DFT results

With PET-OMat-S (machine-learned potential), we obtain for Ba<sub>2</sub>TiSnO<sub>6</sub> (space group Fm-3m, cubic) (ε<sub>biax</sub> = +2.4% in the (001) plane, all other strains zero) a lowest zone-centre optic mode frequency (negative when imaginary) of 105.2 cm⁻¹.